DFT results

CsCl-type ZnY by PW91 => D(E) averaged from about 0.4 eV below to about 0.4 eV above E_F 0.915 states/eV per atom
indium metal (P6_3/mmc, #194) by PBE => D(E) averaged from about 0.2 eV below to about 0.2 eV above E_F 0.471 states/eV per atom, mean Fermi velocity ⟨v_F⟩ 13.54 10⁵ m/s
C49 zirconium disilicide, neutral silicon vacancy (VSi) (next to 2 Si and 6 Zr), supercell size: 30 atoms, chemical potential limit: Si-rich by rSCAN (remark: doubtful: it includes the strain energy of another functional's geometry) => energy of formation 1.08 eV
calcite-type gallium orthoborate (R-3c, #167), germanium dopant on a boron site (GeB), 1-in-8 replacement by PBE => net μ_spin per cell 1 Bohr magnetons, highest spin moment of any atom 0.340 Bohr magnetons